Relaxed structures from a DFT study of the etch step (*GeH)(*Si)2Si(OH) + HCl(g) → (*GeH)(*Si)SiCl(OH) + *SiH (HCl breaking the Si-Si back bond) on Si0.5Ge0.5(100), with OH on each dimer's Si and H on its Ge, on alternate sides of the row

They can include metastable forms and reference structures, such as a clean host or a free molecule. Learned potentials proposed many of the starting structures, and made any amorphous part.

A slab (ClGe28H25O4Si28), relaxed in r2SCAN+rVV10 with the first 32 atoms held:
86
Lattice="11.0667 0 0 0 11.0667 0 0 0 27.5" pbc="T T F"
H 3.598 0.842 6.015
H 9.121 0.841 6.005
H 4.704 1.916 6.021
H 10.257 1.954 6.036
H 0.807 3.582 6.037
H 6.372 3.599 6.017
H 1.93 4.685 6.029
H 7.483 4.721 6.046
H 9.133 6.326 6.044
H 3.584 6.371 6
H 4.724 7.489 6.036
H 10.237 7.505 6.044
H 0.831 9.102 6.049
H 6.342 9.119 6.042
H 1.928 10.234 6.017
H 7.467 10.225 6.018
Ge 2.767 0 6.959
Ge 8.3 0 6.959
Si 0 2.767 6.959
Ge 5.533 2.767 6.959
Ge 2.767 5.533 6.959
Si 8.3 5.533 6.959
Si 0 8.3 6.959
Si 5.533 8.3 6.959
Si 1.383 1.383 8.343
Ge 6.917 1.383 8.343
Si 4.15 4.15 8.343
Ge 9.683 4.15 8.343
Si 1.383 6.917 8.343
Si 6.917 6.917 8.343
Ge 4.15 9.683 8.343
Ge 9.683 9.683 8.343
Si 2.723 2.809 9.674
Si 0.047 5.517 9.702
Ge 5.537 5.529 9.721
Ge 2.756 8.274 9.742
Si 8.256 8.306 9.688
Si 5.547 11.05 9.714
Ge 0.002 0.041 9.761
Ge 8.333 2.739 9.786
Ge 4.118 1.39 10.988
Ge 9.661 6.904 10.989
Si 1.367 4.135 11.129
Si 6.935 4.159 11.065
Si 1.4 9.696 11.06
Si 9.717 1.395 11.223
Ge 4.165 6.914 11.219
Ge 6.901 9.668 11.166
Ge 5.535 2.776 12.379
Si 8.281 5.542 12.362
Ge 11.054 8.321 12.372
Si 2.779 11.051 12.359
Si 0.034 2.77 12.564
Ge 2.73 5.491 12.614
Si 5.535 8.304 12.636
Ge 8.334 11.063 12.627
Si 1.457 1.299 13.801
Ge 9.638 4.229 13.85
Si 6.985 6.845 13.842
Si 4.094 9.772 13.846
Ge 6.835 1.431 13.94
Ge 1.289 6.977 13.936
Si 9.754 9.604 13.908
Ge 4.222 4.086 13.961
Si 0.495 10.597 15.029
Si 5.012 0.448 15.141
Ge 3.262 2.165 15.136
Si 6.072 5.09 15.128
Si 10.524 6.03 15.143
Ge 8.795 7.774 15.126
Ge 2.264 8.882 15.116
Ge 7.78 3.321 15.156
O 0.003 0.004 16.577
H 2.814 2.498 16.575
H 8.19 2.986 16.599
O 5.741 5.657 16.649
H 8.375 8.141 16.555
H 2.635 8.562 16.575
O 5.353 0.039 16.701
O 10.856 5.477 16.669
H 6.286 11.014 16.94
H 0.6 0.59 17.056
H 5.518 5.009 17.322
H 0.016 6.133 17.333
H 9.553 11.058 17.253
Cl 8.413 11.06 17.935

A slab (ClGe28H25O4Si28), relaxed in r2SCAN+rVV10 with the first 32 atoms held:
86
Lattice="11.0667 0 0 0 11.0667 0 0 0 27.5" pbc="T T F"
H 3.598 0.842 6.015
H 9.121 0.841 6.005
H 4.704 1.916 6.021
H 10.257 1.954 6.036
H 0.807 3.582 6.037
H 6.372 3.599 6.017
H 1.93 4.685 6.029
H 7.483 4.721 6.046
H 9.133 6.326 6.044
H 3.584 6.371 6
H 4.724 7.489 6.036
H 10.237 7.505 6.044
H 0.831 9.102 6.049
H 6.342 9.119 6.042
H 1.928 10.234 6.017
H 7.467 10.225 6.018
Ge 2.767 0 6.959
Ge 8.3 0 6.959
Si 0 2.767 6.959
Ge 5.533 2.767 6.959
Ge 2.767 5.533 6.959
Si 8.3 5.533 6.959
Si 0 8.3 6.959
Si 5.533 8.3 6.959
Si 1.383 1.383 8.343
Ge 6.917 1.383 8.343
Si 4.15 4.15 8.343
Ge 9.683 4.15 8.343
Si 1.383 6.917 8.343
Si 6.917 6.917 8.343
Ge 4.15 9.683 8.343
Ge 9.683 9.683 8.343
Si 2.722 2.808 9.674
Si 0.047 5.516 9.702
Ge 5.54 5.529 9.721
Ge 2.756 8.275 9.742
Si 8.255 8.305 9.688
Si 5.545 11.052 9.714
Ge 0.001 0.043 9.76
Ge 8.334 2.738 9.787
Ge 4.116 1.389 10.989
Ge 9.66 6.902 10.988
Si 1.363 4.129 11.13
Si 6.937 4.158 11.066
Si 1.402 9.701 11.057
Si 9.717 1.394 11.226
Ge 4.169 6.916 11.216
Ge 6.903 9.672 11.165
Ge 5.532 2.777 12.375
Si 8.285 5.538 12.367
Ge 11.05 8.33 12.364
Si 2.772 11.056 12.364
Si 0.038 2.761 12.574
Ge 2.735 5.487 12.602
Si 5.539 8.308 12.635
Ge 8.334 11.064 12.632
Si 1.458 1.294 13.82
Si 6.981 6.84 13.84
Si 4.084 9.763 13.843
Ge 6.825 1.432 13.939
Ge 9.633 4.216 13.861
Ge 1.305 6.989 13.908
Si 9.77 9.616 13.91
Ge 4.21 4.077 13.955
Si 4.994 0.439 15.126
Si 6.037 5.087 15.122
Si 10.548 6.037 15.104
Ge 8.806 7.771 15.106
Ge 2.251 8.886 15.121
Si 0.49 10.617 15.079
Ge 3.253 2.175 15.155
Ge 7.759 3.329 15.162
O 0.139 0.135 16.585
H 2.821 2.521 16.587
H 8.163 2.984 16.604
O 5.545 5.525 16.643
H 8.402 8.123 16.553
H 2.643 8.521 16.564
O 5.367 10.936 16.638
O 10.952 5.544 16.657
H 0.592 6.036 17.088
H 10.602 10.708 17.145
H 6.161 6.039 17.172
H 5.68 0.509 17.282
H 10.603 4.132 17.721
Cl 10.451 3.208 18.63

A slab (ClGe28H25O4Si28), relaxed in r2SCAN+rVV10 with the first 32 atoms held:
86
Lattice="11.0667 0 0 0 11.0667 0 0 0 27.5" pbc="T T F"
H 3.598 0.842 6.015
H 9.121 0.841 6.005
H 4.704 1.916 6.021
H 10.257 1.954 6.036
H 0.807 3.582 6.037
H 6.372 3.599 6.017
H 1.93 4.685 6.029
H 7.483 4.721 6.046
H 9.133 6.326 6.044
H 3.584 6.371 6
H 4.724 7.489 6.036
H 10.237 7.505 6.044
H 0.831 9.102 6.049
H 6.342 9.119 6.042
H 1.928 10.234 6.017
H 7.467 10.225 6.018
Ge 2.767 0 6.959
Ge 8.3 0 6.959
Si 0 2.767 6.959
Ge 5.533 2.767 6.959
Ge 2.767 5.533 6.959
Si 8.3 5.533 6.959
Si 0 8.3 6.959
Si 5.533 8.3 6.959
Si 1.383 1.383 8.343
Ge 6.917 1.383 8.343
Si 4.15 4.15 8.343
Ge 9.683 4.15 8.343
Si 1.383 6.917 8.343
Si 6.917 6.917 8.343
Ge 4.15 9.683 8.343
Ge 9.683 9.683 8.343
Si 2.723 2.807 9.675
Si 0.047 5.516 9.702
Ge 5.539 5.529 9.72
Ge 2.756 8.276 9.742
Si 8.255 8.305 9.688
Si 5.545 11.052 9.715
Ge 0.002 0.042 9.76
Ge 8.335 2.737 9.786
Ge 4.113 1.387 10.992
Ge 9.662 6.903 10.988
Si 1.364 4.13 11.13
Si 6.936 4.156 11.063
Si 1.4 9.7 11.059
Si 9.718 1.394 11.226
Ge 4.168 6.916 11.215
Ge 6.904 9.673 11.165
Ge 5.534 2.776 12.375
Si 8.282 5.538 12.361
Ge 11.048 8.331 12.367
Si 2.767 11.056 12.368
Si 0.041 2.759 12.573
Ge 2.734 5.489 12.604
Si 5.538 8.308 12.631
Ge 8.339 11.062 12.634
Si 1.453 1.293 13.831
Si 6.983 6.843 13.834
Si 4.081 9.76 13.84
Ge 6.828 1.429 13.939
Ge 9.629 4.214 13.853
Ge 1.304 6.989 13.914
Si 9.778 9.622 13.918
Ge 4.213 4.079 13.953
Si 4.997 0.432 15.122
Ge 3.263 2.173 15.149
Si 6.036 5.097 15.117
Si 10.529 6.043 15.09
Ge 8.799 7.783 15.106
Ge 2.254 8.884 15.127
Si 0.497 10.608 15.107
Ge 7.754 3.333 15.16
H 2.843 2.517 16.586
H 8.162 2.995 16.605
O 5.553 5.54 16.64
H 8.391 8.115 16.553
H 2.652 8.52 16.567
O 5.36 10.926 16.634
O 10.902 5.516 16.651
O 0.114 10.995 16.66
H 0.124 0.859 16.923
H 6.111 6.166 17.11
H 5.787 0.467 17.244
H 0.324 6.133 17.206
H 10.959 3.99 17.341
Cl 11.033 2.874 18.051

A slab (ClGe28H25O4Si28), relaxed in r2SCAN+rVV10 with the first 32 atoms held:
86
Lattice="11.0667 0 0 0 11.0667 0 0 0 27.5" pbc="T T F"
H 3.598 0.842 6.015
H 9.121 0.841 6.005
H 4.704 1.916 6.021
H 10.257 1.954 6.036
H 0.807 3.582 6.037
H 6.372 3.599 6.017
H 1.93 4.685 6.029
H 7.483 4.721 6.046
H 9.133 6.326 6.044
H 3.584 6.371 6
H 4.724 7.489 6.036
H 10.237 7.505 6.044
H 0.831 9.102 6.049
H 6.342 9.119 6.042
H 1.928 10.234 6.017
H 7.467 10.225 6.018
Ge 2.767 0 6.959
Ge 8.3 0 6.959
Si 0 2.767 6.959
Ge 5.533 2.767 6.959
Ge 2.767 5.533 6.959
Si 8.3 5.533 6.959
Si 0 8.3 6.959
Si 5.533 8.3 6.959
Si 1.383 1.383 8.343
Ge 6.917 1.383 8.343
Si 4.15 4.15 8.343
Ge 9.683 4.15 8.343
Si 1.383 6.917 8.343
Si 6.917 6.917 8.343
Ge 4.15 9.683 8.343
Ge 9.683 9.683 8.343
Si 2.73 2.802 9.666
Si 0.036 5.544 9.694
Ge 5.535 5.53 9.719
Ge 2.74 8.279 9.741
Si 8.262 8.306 9.701
Si 5.57 11.042 9.724
Ge 11.062 0.042 9.76
Ge 8.335 2.723 9.785
Ge 4.132 1.381 10.979
Si 6.936 4.145 11.048
Ge 9.672 6.929 11.025
Si 1.368 4.161 11.075
Si 1.378 9.696 11.066
Si 9.719 1.385 11.238
Ge 4.154 6.922 11.204
Ge 6.943 9.678 11.209
Si 8.267 5.531 12.344
Si 2.763 11.056 12.333
Ge 5.543 2.764 12.374
Ge 11.056 8.355 12.444
Si 0.036 2.825 12.493
Ge 2.734 5.467 12.582
Si 5.512 8.314 12.62
Ge 8.401 11.053 12.735
Si 1.477 1.395 13.689
Ge 9.616 4.204 13.834
Si 6.908 6.792 13.789
Si 4.049 9.772 13.83
Ge 4.198 4.053 13.945
Ge 1.302 6.931 13.918
Ge 6.812 1.412 13.96
Si 9.786 9.545 14.096
H 0.514 0.475 14.356
Si 4.956 0.435 15.132
Ge 3.214 2.171 15.139
Si 6.029 5.056 15.115
Si 10.489 6.028 15.088
Ge 8.675 7.682 15.087
Ge 7.751 3.316 15.154
Ge 2.396 8.703 15.203
Si 0.295 9.691 15.945
H 8.24 7.967 16.529
H 3.048 8.123 16.476
H 2.765 2.547 16.556
H 8.174 3.01 16.605
O 5.3 10.909 16.639
O 5.752 5.459 16.698
O 10.988 5.761 16.666
H 5.204 6.231 16.871
Cl 0.303 0.397 17.017
H 0.034 7.698 17.074
O 10.911 8.647 17.129
H 5.7 0.441 17.275
H 10.366 5.315 17.25

A slab (ClGe28H25O4Si28), relaxed in r2SCAN+rVV10 with the first 32 atoms held:
86
Lattice="11.0667 0 0 0 11.0667 0 0 0 27.5" pbc="T T F"
H 3.598 0.842 6.015
H 9.121 0.841 6.006
H 4.704 1.916 6.021
H 10.257 1.954 6.036
H 0.807 3.582 6.037
H 6.372 3.599 6.017
H 1.93 4.685 6.029
H 7.483 4.721 6.046
H 9.133 6.326 6.044
H 3.584 6.371 6
H 4.724 7.488 6.036
H 10.237 7.505 6.044
H 0.831 9.102 6.049
H 6.342 9.119 6.042
H 1.928 10.234 6.017
H 7.467 10.225 6.018
Ge 2.767 0 6.959
Ge 8.3 0 6.959
Si 0 2.767 6.959
Ge 5.533 2.767 6.959
Ge 2.767 5.533 6.959
Si 8.3 5.533 6.959
Si 0 8.3 6.959
Si 5.533 8.3 6.959
Si 1.383 1.383 8.343
Ge 6.917 1.383 8.343
Si 4.15 4.15 8.343
Ge 9.683 4.15 8.343
Si 1.383 6.917 8.343
Si 6.917 6.917 8.343
Ge 4.15 9.683 8.343
Ge 9.683 9.683 8.343
Si 2.728 2.803 9.667
Si 0.037 5.542 9.694
Ge 5.535 5.53 9.72
Ge 2.74 8.279 9.742
Si 8.262 8.305 9.701
Si 5.568 11.043 9.722
Ge 11.062 0.04 9.761
Ge 8.334 2.724 9.785
Ge 4.13 1.381 10.978
Si 6.936 4.147 11.05
Ge 9.671 6.923 11.022
Si 1.369 4.161 11.08
Si 1.377 9.694 11.069
Si 9.721 1.388 11.236
Ge 4.155 6.923 11.206
Ge 6.938 9.677 11.203
Si 8.274 5.525 12.348
Si 2.764 11.055 12.334
Ge 5.542 2.764 12.372
Ge 11.061 8.34 12.442
Si 0.033 2.828 12.5
Ge 2.73 5.476 12.587
Si 5.513 8.316 12.621
Ge 8.389 11.06 12.722
Si 1.483 1.399 13.689
Ge 9.62 4.208 13.846
Si 6.908 6.791 13.784
Si 4.052 9.775 13.834
Ge 4.194 4.052 13.939
Ge 1.291 6.92 13.938
Ge 6.814 1.421 13.961
Si 9.769 9.543 14.065
H 0.53 0.477 14.372
Si 4.959 0.443 15.129
Ge 3.216 2.174 15.141
Si 6.007 5.065 15.102
Si 10.494 5.997 15.141
Ge 8.695 7.664 15.074
Ge 7.749 3.327 15.158
Ge 2.405 8.696 15.198
Si 0.309 9.728 15.861
H 8.238 7.986 16.517
H 3.019 8.169 16.505
H 2.764 2.544 16.558
H 8.164 3.003 16.604
O 5.542 5.537 16.621
O 5.307 10.935 16.646
O 10.844 5.528 16.685
Cl 0.23 0.388 17.028
O 10.999 8.542 16.979
H 6.105 6.177 17.064
H 0.112 6.258 17.221
H 5.614 0.509 17.292
H 10.256 8.745 17.557
